Simulation summary

As measured, FeB (orthorhombic, Pnma) has a density of 6.73 g/cm³ (theoretical density). orthorhombic FeB (Cmcm, orthorhombic) was studied in r2SCAN, where its D$_{calc}$ equals 6.88 g cm⁻³, its signed distance to the hull of all other phases (positive above) equals -50 meV atom⁻¹, its E$_{coh}$ per atom equals 5.68 eV per atom and its N(E$_{F}$) equals 0.46 per eV per atom.

weberite-type Gd$_{3}$NbO$_{7}$ (Cmcm, orthorhombic) was studied in r2SCAN, where its D$_{calc}$ equals 7.48 g cm⁻³, its signed distance to the hull of all other phases (positive above) equals -5 meV atom⁻¹ and its E$_{coh}$ per atom equals 7.03 eV per atom.

Within r2SCAN, triclinic Bi$_{8}$IrSi$_{7}$O$_{28}$ (P1, triclinic) is found to have a D$_{calc}$ of 6.86 g cm⁻³, a signed distance to the hull of all other phases (positive above) of 98 meV atom⁻¹ and an E$_{coh}$ per atom of 5.18 eV per atom.

trigonal BiInTe (P-3m1, trigonal) was studied in r²SCAN+rVV10, where its D$_{calc}$ equals 6.83 g cm⁻³, its E$_{coh}$ per atom equals 2.81 eV per atom and its N(E$_{F}$) equals 0.036 per eV per atom.